Relaxed structures from a DFT study of a neutral C atom on P's site in clean InP(111)A-2×2

They can include metastable forms and reference structures, such as a clean host or a free molecule. Learned potentials proposed many of the starting structures, and made any amorphous part.

A slab (CH9In57P59, net moment 1 μB), relaxed in r2SCAN+rVV10 with the first 33 atoms held:
126
Lattice="14.4172 0 0 7.2086 12.4857 0 0 0 27.5" pbc="T T F"
H 12.014 0 6
H 1.201 2.081 6
H 8.41 2.081 6
H 4.806 4.162 6
H 8.41 6.243 6
H 15.619 6.243 6
H 12.014 8.324 6
H 8.41 10.405 6
H 15.619 10.405 6
P 4.806 0 7.43
P 12.014 0 7.43
P 1.201 2.081 7.43
P 8.41 2.081 7.43
P 4.806 4.162 7.43
P 12.014 4.162 7.43
P 8.41 6.243 7.43
P 15.619 6.243 7.43
P 4.806 8.324 7.43
P 12.014 8.324 7.43
P 8.41 10.405 7.43
P 15.619 10.405 7.43
In 0 0 8.28
In 7.209 0 8.28
In 3.604 2.081 8.28
In 10.813 2.081 8.28
In 7.209 4.162 8.28
In 14.417 4.162 8.28
In 3.604 6.243 8.28
In 10.813 6.243 8.28
In 7.209 8.324 8.28
In 14.417 8.324 8.28
In 10.813 10.405 8.28
In 18.022 10.405 8.28
P 0 0 10.805
P 10.79 2.036 10.829
P 3.577 2.123 10.829
P 7.208 4.162 10.803
P 14.463 4.162 10.831
P 17.994 6.2 10.829
P 10.79 6.287 10.829
P 7.259 8.326 10.829
P 14.417 8.324 10.805
P 10.79 10.365 10.831
P 17.999 10.444 10.83
P 14.468 12.483 10.829
In 5.995 2.059 11.638
In 9.637 4.162 11.638
In 5.994 6.265 11.638
In 16.842 8.323 11.65
In 5.997 10.385 11.65
In 2.424 0 11.65
In 13.205 2.1 11.65
In 13.205 6.224 11.65
In 13.205 10.424 11.65
In 16.817 4.162 11.776
In 9.614 8.326 11.776
In 16.822 12.482 11.776
P 2.406 0 14.206
P 6.003 2.073 14.189
P 13.215 2.083 14.206
P 9.621 4.161 14.189
P 6.003 6.25 14.189
P 13.214 6.24 14.206
P 16.823 8.323 14.206
P 6.006 10.402 14.206
P 13.215 10.406 14.206
P 16.818 4.161 14.297
P 9.613 8.325 14.297
P 16.821 12.483 14.297
In 4.806 -0.001 15.091
In 12.031 -0.001 15.082
In 1.194 2.066 15.083
In 8.399 2.099 15.056
In 4.828 4.161 15.056
In 12.015 4.161 15.091
In 8.399 6.223 15.057
In 15.61 6.257 15.082
In 4.806 8.323 15.091
In 12.031 8.323 15.083
In 8.402 10.419 15.082
In 15.611 10.389 15.082
P 4.808 0 17.64
P 12.015 0.003 17.628
P 1.206 2.079 17.63
P 8.4 2.098 17.591
P 4.827 4.161 17.591
P 12.012 4.16 17.64
P 8.4 6.224 17.591
P 15.622 6.245 17.629
P 4.808 8.319 17.64
P 12.013 8.319 17.63
P 8.407 10.402 17.628
P 15.616 10.406 17.628
In 0.001 -0.001 18.47
In 7.24 0.022 18.512
In 3.612 2.117 18.511
In 10.779 2.065 18.513
In 7.209 4.16 18.52
In 14.435 4.162 18.524
In 3.61 6.204 18.513
In 10.778 6.255 18.512
In 7.239 8.3 18.513
In 14.417 8.323 18.47
In 10.804 10.389 18.523
In 18.014 10.418 18.521
C 7.211 4.159 20.795
P 14.416 0.001 21.074
P 7.494 0.108 21.079
P 10.575 1.886 21.079
In 6.122 2.27 21.12
P 3.57 2.376 21.079
In 9.392 4.156 21.12
P 14.66 4.163 21.108
P 3.562 5.935 21.079
In 6.117 6.052 21.119
P 10.574 6.42 21.08
P 7.495 8.207 21.079
P 14.415 8.324 21.075
P 10.69 10.196 21.107
P 17.904 10.605 21.106
In 2.613 0.066 21.2
In 13.048 2.241 21.206
In 13.051 6.09 21.207
In 17.032 8.251 21.207
In 5.962 10.184 21.207
In 13.161 10.629 21.206

A slab (CH9In57P59, net moment 1 μB), relaxed in r2SCAN+rVV10 with the first 33 atoms held:
126
Lattice="14.4172 0 0 7.2086 12.4857 0 0 0 27.5" pbc="T T F"
H 12.014 0 6
H 1.201 2.081 6
H 8.41 2.081 6
H 4.806 4.162 6
H 8.41 6.243 6
H 15.619 6.243 6
H 12.014 8.324 6
H 8.41 10.405 6
H 15.619 10.405 6
P 4.806 0 7.43
P 12.014 0 7.43
P 1.201 2.081 7.43
P 8.41 2.081 7.43
P 4.806 4.162 7.43
P 12.014 4.162 7.43
P 8.41 6.243 7.43
P 15.619 6.243 7.43
P 4.806 8.324 7.43
P 12.014 8.324 7.43
P 8.41 10.405 7.43
P 15.619 10.405 7.43
In 0 0 8.28
In 7.209 0 8.28
In 3.604 2.081 8.28
In 10.813 2.081 8.28
In 7.209 4.162 8.28
In 14.417 4.162 8.28
In 3.604 6.243 8.28
In 10.813 6.243 8.28
In 7.209 8.324 8.28
In 14.417 8.324 8.28
In 10.813 10.405 8.28
In 18.022 10.405 8.28
P 7.258 0.001 10.833
P 10.787 2.037 10.831
P 3.579 2.124 10.833
P 7.207 4.162 10.806
P 14.468 4.162 10.832
P 3.578 6.198 10.833
P 10.787 6.287 10.832
P 7.259 8.323 10.833
P 14.42 8.328 10.804
P 10.787 10.36 10.833
P 17.997 10.448 10.833
P 7.209 12.484 10.806
In 2.427 -0.001 11.645
In 5.995 2.061 11.646
In 13.205 2.1 11.641
In 9.633 4.161 11.642
In 13.207 6.227 11.636
In 5.994 6.263 11.645
In 16.845 8.323 11.645
In 5.996 10.384 11.646
In 13.203 10.427 11.645
In 9.611 0 11.778
In 2.403 4.161 11.781
In 9.611 8.323 11.781
P 6.007 2.078 14.205
P 13.213 2.084 14.197
P 9.616 4.161 14.197
P 6.004 6.246 14.204
P 13.22 6.251 14.19
P 16.826 8.323 14.203
P 13.212 10.41 14.204
P 20.422 10.403 14.205
P 9.616 12.484 14.204
P 2.402 4.159 14.304
P 9.609 8.322 14.304
P 16.819 12.484 14.3
In 4.806 0.001 15.091
In 12.03 0.002 15.073
In 8.404 2.096 15.074
In 15.606 2.062 15.074
In 4.823 4.161 15.076
In 12.022 4.175 15.065
In 8.4 6.222 15.073
In 15.611 6.257 15.074
In 4.807 8.324 15.09
In 12.031 8.324 15.074
In 8.4 10.42 15.076
In 15.609 10.387 15.071
P 4.802 -0.001 17.644
P 12.005 0 17.62
P 8.415 2.072 17.62
P 15.608 2.072 17.621
P 4.806 4.157 17.625
P 12.023 4.175 17.604
P 8.409 6.229 17.621
P 15.62 6.239 17.621
P 4.808 8.32 17.645
P 12.01 8.323 17.621
P 8.406 10.403 17.624
P 15.613 10.394 17.618
In 3.583 2.097 18.515
In 10.812 2.079 18.511
In 7.21 4.146 18.457
In 14.431 4.16 18.516
In 3.594 6.221 18.52
In 10.805 6.253 18.516
In 7.236 8.313 18.514
In 14.412 8.315 18.456
In 10.799 10.385 18.52
In 18.007 10.42 18.509
In 14.439 12.48 18.509
In 21.612 12.479 18.458
C 10.983 2.376 20.692
P 7.505 -0.001 21.095
P 3.441 2.34 21.101
P 7.216 4.118 21.07
P 14.682 4.121 21.097
P 3.469 5.994 21.105
P 10.646 6.448 21.097
P 7.516 8.312 21.101
P 14.406 8.307 21.06
P 10.662 10.163 21.104
P 17.874 10.663 21.095
P 21.582 12.472 21.07
In 2.553 0.009 21.204
In 5.893 1.896 21.195
In 13.057 2.201 21.163
In 9.792 4.083 21.164
In 13.11 6.057 21.195
In 5.938 6.379 21.205
In 16.991 8.328 21.199
In 5.906 10.212 21.195
In 13.13 10.555 21.199

A slab (CH9In57P59, net moment 0.3 μB), relaxed in r2SCAN+rVV10 with the first 33 atoms held:
126
Lattice="14.4172 0 0 7.2086 12.4857 0 0 0 27.5" pbc="T T F"
H 12.014 0 6
H 1.201 2.081 6
H 8.41 2.081 6
H 4.806 4.162 6
H 8.41 6.243 6
H 15.619 6.243 6
H 12.014 8.324 6
H 8.41 10.405 6
H 15.619 10.405 6
P 4.806 0 7.43
P 12.014 0 7.43
P 1.201 2.081 7.43
P 8.41 2.081 7.43
P 4.806 4.162 7.43
P 12.014 4.162 7.43
P 8.41 6.243 7.43
P 15.619 6.243 7.43
P 4.806 8.324 7.43
P 12.014 8.324 7.43
P 8.41 10.405 7.43
P 15.619 10.405 7.43
In 0 0 8.28
In 7.209 0 8.28
In 3.604 2.081 8.28
In 10.813 2.081 8.28
In 7.209 4.162 8.28
In 14.417 4.162 8.28
In 3.604 6.243 8.28
In 10.813 6.243 8.28
In 7.209 8.324 8.28
In 14.417 8.324 8.28
In 10.813 10.405 8.28
In 18.022 10.405 8.28
P 0.002 0.001 10.799
P 7.253 0.002 10.823
P 10.79 2.043 10.823
P 3.604 2.116 10.83
P 7.209 4.16 10.801
P 14.462 4.159 10.821
P 17.999 6.207 10.821
P 10.781 6.26 10.83
P 7.251 8.324 10.822
P 14.415 8.323 10.799
P 10.793 10.364 10.821
P 17.99 10.46 10.829
In 2.428 0.002 11.64
In 13.203 2.098 11.647
In 13.201 6.222 11.64
In 5.998 6.258 11.646
In 16.842 8.33 11.64
In 13.208 10.425 11.647
In 20.409 10.388 11.64
In 6.02 2.063 11.686
In 9.619 4.141 11.686
In 9.6 0.019 11.793
In 2.408 4.157 11.753
In 9.613 8.317 11.752
P 6.071 2.075 14.234
P 13.201 2.083 14.192
P 9.584 4.103 14.234
P 6.012 6.234 14.191
P 13.212 6.235 14.187
P 16.826 8.324 14.188
P 6.004 10.4 14.188
P 13.221 10.418 14.192
P 9.62 12.484 14.187
P 9.585 0.045 14.31
P 2.406 4.158 14.269
P 9.613 8.318 14.269
In 15.602 2.065 15.041
In 15.612 6.254 15.047
In 12.036 8.33 15.041
In 8.404 10.416 15.047
In 4.813 0.022 15.076
In 4.827 4.137 15.054
In 11.991 4.167 15.075
In 8.421 6.211 15.054
In 4.812 8.312 15.064
In 15.628 10.404 15.057
In 19.218 12.476 15.057
In 8.408 2.084 15.378
P 4.875 0.025 17.618
P 11.96 0.048 17.593
C 8.411 2.079 17.581
P 15.613 2.078 17.582
P 4.878 4.134 17.59
P 11.958 4.115 17.617
P 8.398 6.165 17.589
P 15.619 6.244 17.588
P 4.812 8.313 17.612
P 12.019 8.327 17.582
P 8.409 10.405 17.588
P 15.604 10.475 17.593
In 7.362 3.895 18.292
In 14.376 0.005 18.397
In 7.388 0.269 18.367
In 10.491 2.06 18.366
In 14.432 8.362 18.398
In 3.601 2.102 18.456
In 14.399 4.156 18.457
In 3.617 6.184 18.463
In 10.796 6.256 18.456
In 7.254 8.283 18.463
In 10.827 10.418 18.458
In 18.006 10.43 18.452
P 7.222 4.137 20.926
P 7.545 0.045 20.989
P 14.4 0.001 21.003
P 10.604 1.812 20.988
P 3.463 2.326 21.047
P 14.674 4.135 21.038
P 3.472 5.969 21.045
P 10.67 6.488 21.047
P 7.511 8.3 21.044
P 14.423 8.337 21.003
P 10.706 10.168 21.038
P 17.888 10.633 21.044
In 2.561 0.002 21.142
In 5.929 1.933 21.15
In 13.052 2.231 21.078
In 9.777 4.155 21.15
In 13.133 6.104 21.143
In 5.938 6.36 21.102
In 17 8.304 21.141
In 5.932 10.237 21.141
In 13.166 10.62 21.078

A slab (CH9In57P59), relaxed in r2SCAN+rVV10 with the first 33 atoms held:
126
Lattice="14.4172 0 0 7.2086 12.4857 0 0 0 27.5" pbc="T T F"
H 12.014 0 6
H 1.201 2.081 6
H 8.41 2.081 6
H 4.806 4.162 6
H 8.41 6.243 6
H 15.619 6.243 6
H 12.014 8.324 6
H 8.41 10.405 6
H 15.619 10.405 6
P 4.806 0 7.43
P 12.014 0 7.43
P 1.201 2.081 7.43
P 8.41 2.081 7.43
P 4.806 4.162 7.43
P 12.014 4.162 7.43
P 8.41 6.243 7.43
P 15.619 6.243 7.43
P 4.806 8.324 7.43
P 12.014 8.324 7.43
P 8.41 10.405 7.43
P 15.619 10.405 7.43
In 0 0 8.28
In 7.209 0 8.28
In 3.604 2.081 8.28
In 10.813 2.081 8.28
In 7.209 4.162 8.28
In 14.417 4.162 8.28
In 3.604 6.243 8.28
In 10.813 6.243 8.28
In 7.209 8.324 8.28
In 14.417 8.324 8.28
In 10.813 10.405 8.28
In 18.022 10.405 8.28
P 7.254 0 10.821
P 14.41 0.013 10.807
P 10.793 2.045 10.822
P 3.582 2.119 10.821
P 7.223 4.162 10.807
P 14.458 4.162 10.822
P 3.582 6.204 10.821
P 10.793 6.277 10.822
P 7.254 8.324 10.821
P 14.41 8.311 10.807
P 10.79 10.365 10.821
P 17.999 10.443 10.821
In 2.422 -0.001 11.642
In 5.998 2.065 11.642
In 5.997 6.258 11.642
In 16.839 8.324 11.643
In 5.999 10.388 11.642
In 13.207 10.421 11.642
In 13.196 2.115 11.677
In 9.65 4.161 11.678
In 13.197 6.21 11.678
In 9.613 0.002 11.759
In 16.817 4.161 11.76
In 9.614 8.32 11.759
P 6.002 2.075 14.19
P 13.188 2.129 14.226
P 9.671 4.16 14.226
P 6.002 6.245 14.19
P 13.188 6.191 14.227
P 16.828 8.326 14.191
P 6.007 10.396 14.19
P 13.216 10.41 14.19
P 9.619 12.481 14.189
P 9.619 0.011 14.274
P 16.806 4.161 14.274
P 9.62 8.309 14.274
In 4.808 4.16 15.047
In 8.41 10.405 15.045
In 15.619 10.402 15.047
In 12.049 0.008 15.051
In 8.402 2.114 15.052
In 15.594 2.055 15.051
In 8.403 6.206 15.051
In 15.594 6.266 15.052
In 4.807 8.322 15.087
In 12.05 8.311 15.051
In 12.016 12.484 15.087
In 12.016 4.159 15.361
P 12.005 0.069 17.585
P 8.477 2.108 17.587
P 15.563 2.123 17.586
P 4.798 4.159 17.591
C 12.017 4.157 17.568
P 8.48 6.212 17.586
P 15.562 6.198 17.588
P 12.006 8.248 17.586
P 4.808 8.319 17.638
P 8.415 10.397 17.588
P 15.625 10.41 17.591
P 12.017 12.481 17.638
In 10.964 2.343 18.325
In 14.115 4.162 18.325
In 10.967 5.976 18.326
In 14.414 0.006 18.39
In 7.215 4.161 18.391
In 14.414 8.317 18.39
In 7.271 0.035 18.478
In 3.544 2.111 18.476
In 17.96 6.206 18.479
In 7.272 8.286 18.475
In 10.814 10.331 18.475
In 18.025 10.472 18.476
P 10.68 1.834 20.909
P 14.698 4.154 20.909
P 10.692 6.453 20.913
P 7.203 4.159 21.006
P 14.422 8.326 21.005
P 7.209 12.482 21.003
P 7.507 0.004 21.067
In 13.119 2.249 21.13
P 3.45 2.311 21.065
In 9.784 4.147 21.137
P 17.869 5.987 21.067
In 13.142 6.085 21.138
P 7.516 8.304 21.062
P 10.677 10.128 21.062
P 17.898 10.654 21.065
In 5.916 1.931 21.155
In 5.91 6.397 21.152
In 16.994 8.328 21.155
In 5.942 10.246 21.153
In 13.131 10.566 21.151
In 9.779 12.462 21.152

A slab (CH9In57P59, net moment 1 μB), relaxed in r2SCAN+rVV10 with the first 33 atoms held:
126
Lattice="14.4172 0 0 7.2086 12.4857 0 0 0 27.5" pbc="T T F"
H 12.014 0 6
H 1.201 2.081 6
H 8.41 2.081 6
H 4.806 4.162 6
H 8.41 6.243 6
H 15.619 6.243 6
H 12.014 8.324 6
H 8.41 10.405 6
H 15.619 10.405 6
P 4.806 0 7.43
P 12.014 0 7.43
P 1.201 2.081 7.43
P 8.41 2.081 7.43
P 4.806 4.162 7.43
P 12.014 4.162 7.43
P 8.41 6.243 7.43
P 15.619 6.243 7.43
P 4.806 8.324 7.43
P 12.014 8.324 7.43
P 8.41 10.405 7.43
P 15.619 10.405 7.43
In 0 0 8.28
In 7.209 0 8.28
In 3.604 2.081 8.28
In 10.813 2.081 8.28
In 7.209 4.162 8.28
In 14.417 4.162 8.28
In 3.604 6.243 8.28
In 10.813 6.243 8.28
In 7.209 8.324 8.28
In 14.417 8.324 8.28
In 10.813 10.405 8.28
In 18.022 10.405 8.28
P 7.255 0.012 10.814
P 14.413 0 10.795
P 3.585 2.115 10.814
P 10.766 2.102 10.829
P 7.258 4.162 10.808
P 14.437 4.162 10.814
P 3.584 6.207 10.815
P 10.766 6.221 10.829
P 7.255 8.311 10.815
P 14.413 8.324 10.795
P 10.793 10.367 10.815
P 18.002 10.441 10.815
In 6.004 2.091 11.636
In 13.179 2.089 11.638
In 6.004 6.232 11.636
In 13.179 6.234 11.638
In 16.837 8.324 11.636
In 6.003 10.375 11.629
In 13.212 10.433 11.629
In 9.629 12.484 11.636
In 9.632 0.021 11.732
In 16.806 4.161 11.727
In 9.631 8.302 11.732
In 9.622 4.161 11.935
C 9.613 4.16 14.149
P 9.6 0.076 14.247
P 6.078 2.102 14.176
P 13.154 2.131 14.178
P 16.812 4.159 14.245
P 6.078 6.218 14.176
P 13.154 6.189 14.178
P 9.6 8.243 14.247
P 16.825 8.322 14.18
P 6.009 10.39 14.174
P 13.218 10.415 14.173
P 9.617 12.483 14.18
In 8.562 2.36 14.902
In 11.695 4.16 14.925
In 8.562 5.96 14.902
In 4.835 0.036 15.035
In 12.023 0.004 15.002
In 15.566 2.073 15.009
In 4.827 4.16 15.001
In 15.566 6.246 15.009
In 4.835 8.284 15.035
In 12.023 8.316 15.001
In 8.422 10.369 15.008
In 15.631 10.436 15.008
P 8.425 2.104 17.476
P 11.972 4.157 17.508
P 8.426 6.213 17.476
P 4.805 0.004 17.585
P 12.011 0.004 17.552
P 15.611 2.078 17.552
P 4.814 4.158 17.552
P 15.61 6.24 17.551
P 4.805 8.31 17.585
P 12.011 8.313 17.552
P 8.415 10.394 17.552
P 15.624 10.409 17.552
In 7.25 0.035 18.404
In 3.587 2.109 18.448
In 10.785 2.074 18.441
In 7.231 4.159 18.371
In 14.388 4.159 18.395
In 3.586 6.207 18.448
In 10.787 6.243 18.44
In 7.25 8.284 18.404
In 14.414 8.328 18.373
In 10.807 10.378 18.446
In 18.017 10.424 18.446
In 7.205 12.477 18.373
P 7.523 0.014 20.994
P 10.662 1.816 21.027
P 3.464 2.328 21.034
P 7.213 4.16 20.979
P 14.698 4.157 20.98
P 3.46 5.978 21.034
P 10.665 6.49 21.026
P 7.524 8.299 20.993
P 14.422 8.327 20.98
P 10.685 10.15 21.032
P 17.899 10.641 21.032
P 7.214 12.479 20.98
In 5.927 1.928 21.116
In 13.118 2.232 21.111
In 9.791 4.154 21.129
In 13.127 6.093 21.112
In 5.919 6.395 21.114
In 17.001 8.314 21.126
In 5.944 10.232 21.108
In 13.144 10.577 21.106
In 9.792 12.481 21.126

A slab (CH9In57P59, net moment 1 μB), relaxed in r2SCAN+rVV10 with the first 33 atoms held:
126
Lattice="14.4172 0 0 7.2086 12.4857 0 0 0 27.5" pbc="T T F"
H 12.014 0 6
H 1.201 2.081 6
H 8.41 2.081 6
H 4.806 4.162 6
H 8.41 6.243 6
H 15.619 6.243 6
H 12.014 8.324 6
H 8.41 10.405 6
H 15.619 10.405 6
P 4.806 0 7.43
P 12.014 0 7.43
P 1.201 2.081 7.43
P 8.41 2.081 7.43
P 4.806 4.162 7.43
P 12.014 4.162 7.43
P 8.41 6.243 7.43
P 15.619 6.243 7.43
P 4.806 8.324 7.43
P 12.014 8.324 7.43
P 8.41 10.405 7.43
P 15.619 10.405 7.43
In 0 0 8.28
In 7.209 0 8.28
In 3.604 2.081 8.28
In 10.813 2.081 8.28
In 7.209 4.162 8.28
In 14.417 4.162 8.28
In 3.604 6.243 8.28
In 10.813 6.243 8.28
In 7.209 8.324 8.28
In 14.417 8.324 8.28
In 10.813 10.405 8.28
In 18.022 10.405 8.28
P 7.305 -0.001 10.828
P 14.404 0 10.795
P 10.765 1.998 10.828
P 3.589 2.111 10.815
P 7.215 4.151 10.795
P 14.453 4.159 10.816
P 18.002 6.214 10.816
P 10.794 6.271 10.816
P 7.245 8.326 10.816
P 14.423 8.335 10.795
P 10.797 10.372 10.816
P 17.974 10.486 10.827
In 2.409 -0.001 11.63
In 6.009 2.036 11.637
In 13.177 2.102 11.637
In 9.649 4.139 11.637
In 6.004 6.248 11.63
In 13.213 6.236 11.63
In 16.857 8.346 11.637
In 13.217 10.448 11.637
In 20.386 10.383 11.637
In 2.404 4.161 11.735
In 9.612 8.323 11.735
In 9.612 0 12.002
P 6.08 2.046 14.178
P 13.153 2.033 14.178
P 9.605 4.081 14.178
P 6.01 6.238 14.175
P 13.218 6.243 14.174
P 16.813 8.4 14.178
P 13.289 10.435 14.179
P 20.361 10.449 14.178
P 9.61 12.483 14.175
C 16.821 12.483 14.199
P 2.404 4.159 14.252
P 9.613 8.321 14.253
In 8.566 1.811 14.91
In 15.775 10.671 14.911
In 18.914 12.484 14.911
In 15.566 2.061 15.008
In 4.849 4.121 15.008
In 12.011 4.152 15.027
In 8.423 6.185 15.008
In 15.632 6.296 15.008
In 19.219 8.33 15.027
In 12.057 8.36 15.008
In 8.357 10.419 15.008
In 12.025 12.483 15.027
P 8.43 2.046 17.485
P 15.639 10.433 17.485
P 19.188 12.482 17.485
P 15.614 2.079 17.552
P 12.012 4.149 17.585
P 4.81 4.151 17.552
P 8.417 6.234 17.552
P 15.625 6.246 17.552
P 12.018 8.327 17.552
P 19.221 8.327 17.586
P 8.404 10.401 17.551
P 12.027 12.481 17.586
In 7.231 4.123 18.331
In 14.439 8.358 18.331
In 21.585 12.483 18.331
In 3.592 2.091 18.445
In 14.439 4.165 18.445
In 3.6 6.22 18.445
In 10.811 6.258 18.445
In 7.231 8.315 18.445
In 10.799 10.387 18.444
In 17.999 10.442 18.45
In 10.79 2.036 18.45
In 14.467 12.483 18.45
P 7.216 4.147 20.944
P 14.425 8.334 20.944
P 21.612 12.484 20.945
P 10.668 1.818 21.038
P 3.46 2.321 21.029
P 14.716 4.161 21.029
P 3.463 5.978 21.029
P 10.676 6.488 21.029
P 7.508 8.313 21.029
P 10.664 10.145 21.029
P 17.881 10.648 21.038
P 14.717 12.479 21.038
In 5.923 1.92 21.123
In 13.123 2.242 21.121
In 9.791 4.154 21.123
In 13.141 6.099 21.114
In 5.923 6.387 21.113
In 17 8.316 21.123
In 5.924 10.244 21.123
In 13.122 10.565 21.121
In 9.772 12.478 21.114
